Task: estimate the r²SCAN result for a (210) slab of wurtzite-stannite Cu2CdGeS4 (Pmn21).
Answer: r²SCAN adsorption energy E_ads of molecularly adsorbed CH4 -0.17 eV